Relaxed structures from a DFT study of the gas-phase protolysis Rh(CH2CHCH2)3 + CH3CH2OH → Rh(CH2CHCH2)2(CH3CH2O) + CH3CHCH2

They can include metastable forms and fragments. Learned potentials proposed many of the starting structures.

A free molecule (8 C, 15 H, 1 O and 1 Rh atoms, singlet), relaxed in ωB97X-D3(BJ):
25
pbc="F F F"
Rh -0.465 0.628 0.048
C 0.248 0.606 -1.948
H 0.915 -0.183 -2.303
H -0.676 0.729 -2.531
C 0.786 1.729 -1.266
H 1.849 1.742 -1.001
C -0.102 2.634 -0.64
H -1.053 2.887 -1.127
H 0.306 3.417 0.006
C 0.954 0.327 1.473
H 1.954 0.738 1.297
H 0.924 -0.745 1.694
C -0.035 1.186 2.077
H 0.187 2.246 2.24
C -1.348 0.733 2.11
H -2.152 1.44 2.332
H -1.578 -0.336 2.159
C 0.637 -2.729 -0.493
H 1.355 -1.906 -0.646
H 0.768 -3.108 0.534
H 0.889 -3.542 -1.196
C -0.795 -2.239 -0.7
H -1.484 -3.097 -0.559
H -0.918 -1.921 -1.757
O -1.166 -1.234 0.199

The products' complex (11 C, 21 H, 1 O and 1 Rh atoms, singlet), relaxed in ωB97X-D3(BJ):
34
pbc="F F F"
Rh 0.23 0.735 0.15
C 1.898 0.408 1.432
H 1.751 -0.631 1.732
H 2.91 0.682 1.12
C 1.079 1.413 2.021
H 1.413 2.456 2.008
C -0.263 1.128 2.297
H -0.566 0.109 2.551
H -0.928 1.946 2.584
C 1.207 0.45 -1.785
H 0.439 0.416 -2.56
H 1.966 -0.334 -1.855
C 1.588 1.679 -1.192
H 2.597 1.761 -0.778
C 0.628 2.645 -0.799
H 0.977 3.495 -0.206
H -0.234 2.863 -1.434
C -2.029 -0.761 -1.598
H -1.294 -1.159 -2.313
H -3.008 -0.736 -2.108
C -1.674 0.631 -1.155
H -1.471 1.344 -1.961
C -1.999 1.145 0.08
H -2.082 2.222 0.241
H -2.445 0.491 0.834
C -0.045 -3.547 0.712
H 0.472 -4.4 0.241
H 0.151 -3.573 1.796
H -1.13 -3.674 0.564
C 0.42 -2.22 0.119
H 1.526 -2.141 0.24
H 0.249 -2.24 -0.98
O -0.247 -1.164 0.737
H -2.083 -1.437 -0.736
